{"formula": "half-Heusler GeInLi", "case": "(111)-oriented surface", "xc": "r2SCAN+rVV10", "surface energy γ [J m⁻²]": 0.84}
{"formula": "ordered Zn2Ta0.125Nb0.875N3", "sg": "Pm", "xc": "r2SCANh", "formation energy from the elements [eV atom⁻¹]": -0.65}
{"formula": "Co16GeRu47", "sg": "Cm", "xc": "r²SCAN", "formation energy from the elements [eV atom⁻¹]": 0.12}
{"formula": "Hg4MnTe4Se", "sg": "I-4", "xc": "r2SCAN+rVV10", "K_0 [GPa]": 44}
{"formula": "hexagonal GaInO3", "xc": "r2SCAN+rVV10", "K_0 [GPa]": 202}
{"formula": "Ag3SnSr2", "sg": "Pmc21", "xc": "r²SCAN", "mean E_vac for a set of vacancies [eV]": 1.06}
{"formula": "MoCoB2", "sg": "Pnma", "case": "(112) surface, no spin", "xc": "r²SCAN", "surface energy γ [J m⁻²]": 2.87}
{"formula": "C2TaTi", "sg": "R-3m", "case": "(10-14)-oriented surface, slab: large", "xc": "RPBE", "E_ads(O) from RPBE [eV]": 0.59}
{"formula": "AsO5RbSn", "sg": "Pna21", "xc": "r²SCAN", "K_0 [GPa]": 76}
{"formula": "Cd2MgTe3", "sg": "Cc", "xc": "HSEsol", "cell volume per atom [A^3/atom]": 33.7}
{"formula": "Al2GeN4Zn", "sg": "I-42m", "xc": "HSE06 with spin-orbit coupling where it matters, averaged at 300 K, over all directions", "direction-averaged hole mass from HSE06 [m_0]": 1.14}
{"formula": "chalcopyrite As2GeZn", "xc": "r²SCAN", "formation energy from the elements [eV atom⁻¹]": -0.23, "observed": "formation enthalpy = -73.2 kJ/mol"}
{"formula": "Co3Pt5", "sg": "Cmmm", "case": "double counting: fixed, kelvin: 600", "xc": "r2SCAN+DMFT at 600 K with a fixed double counting", "magnetic-ion PDOS normalized to the total DOS at the poorer DMFT gap edge (0 when the gap is absent or determined by a wide band) [%]": 0.00}
{"formula": "BiI10LuO30Rb4", "sg": "C2", "xc": "r2SCANh", "formation energy from the elements [eV atom⁻¹]": -0.84}
{"formula": "C5Nb2Ta4", "sg": "C2/m", "xc": "r²SCAN", "K_0 [GPa]": 272}
{"formula": "GeIO6Rb", "sg": "P312", "xc": "r²SCAN", "net magnetic moment μ [μB per atom]": 0.00}
{"formula": "Nd4Zr3TiO14", "sg": "R-3m", "case": "(11-20) surface", "xc": "r²SCAN", "surface energy γ [J m⁻²]": 1.26}
{"formula": "Ca3Mo2O7", "sg": "Cmc21", "case": "neutral Mo vacancy", "xc": "r²SCAN", "total magnetic moment difference (cell with one vacancy minus perfect cell) [Bohr magnetons]": 0.00}
{"formula": "Ca4GeN4", "sg": "P21/c", "case": "(11-2) surface", "xc": "r²SCAN", "surface energy γ [J m⁻²]": 1.04}
{"formula": "Al2Se4Te", "sg": "I4/m", "case": "(101)-oriented surface", "xc": "r2SCAN+rVV10", "surface energy γ [J m⁻²]": 0.46}
{"formula": "Ag8Cd3PbSe8Si4Te8", "sg": "C2", "xc": "r2SCAN+rVV10", "cell volume per atom [A^3/atom]": 28.1}
{"formula": "AlInS3", "sg": "P61", "case": "(11-20)-oriented surface", "xc": "HSE06, as a correction to r2SCAN+rVV10", "HSE06 ionisation potential (IP) [eV]": 7.11, "HSE06 electron affinity [eV]": 3.63}
{"formula": "Rb8Na15AgSb8Se32", "sg": "I-4", "xc": "r2SCAN, without spin-orbit coupling, averaged at 300 K, over all directions", "average hole effective mass [m_0]": 6.21}
{"formula": "Ag6F12Pd", "sg": "R-3", "xc": "r²SCAN", "density [g/cm³]": 5.85, "energy relative to competing phases [meV/atom]": 3, "E_coh [eV atom⁻¹]": 3.02, "DOS(E_F) [per eV per atom]": 0.42}